Computed values

rhombohedral Al<sub>5</sub>PAs<sub>3</sub>Sb [R3m, rhombohedral]; DFT (r2SCAN); calculated band gap 0.77 eV
MgCd2Cl6 [P-31m], sheet, 1 layer; r2SCAN+D3(BJ); calculated band gap 4.89 eV
cubic LaAu(110) surface [Pm-3m, cubic], 21.0-Å-thick slab; DFT-PBEsol; calculated band gap 0.00 eV
LaCd, (110)-oriented film, ~11 Å thick, outermost Cd replaced by Mg; AM05; calculated band gap 0.00 eV
AlB2P3 [P3m1], (11-20) surface, 5.1 Å film; DFT-PBEsol; calculated band gap 0.00 eV
rhombohedral In<sub>4</sub>NPAs<sub>2</sub>(11-20) surface [R3m, rhombohedral], 8.1-Å-thick slab; DFT-PBEsol; calculated band gap 0.68 eV
monoclinic Pt<sub>3</sub>S<sub>2</sub>Se<sub>4</sub> [C2/m, monoclinic]; vdW-DF-C09; calculated band gap 0.00 eV
HfSnSiGeO8 [I-4m2]; HSE06@PBE; calculated band gap 4.09 eV